Computed values

According to r²SCAN+rVV10, Ga2 Ge1 Sb1 (space group #164) has a calculated band gap of 0.00 eV.
At the r²SCAN+U level, Fe7 O12 Ru1 (space group #146) shows a calculated band gap of 0.00 eV.
According to HSE, Na2 O6 Ru1 Sn1 (space group #14) has a calculated band gap of 0.75 eV.
At the HSE level, Al1 Be1 C2 Sc1 (space group #156) shows a calculated band gap of 1.02 eV.
According to r²SCAN, La3 O4 (space group #164) has a calculated band gap of 0.00 eV.
According to HSE, Li6Ir2O7 (space group C2/m) has a calculated band gap of 2.28 eV.
According to r²SCAN+U, CaZn3Fe8O16 (space group I-42d) has a calculated band gap of 2.11 eV.
According to r²SCAN, N4 Si1 Ti2 (space group #111) has a calculated band gap of 1.94 eV.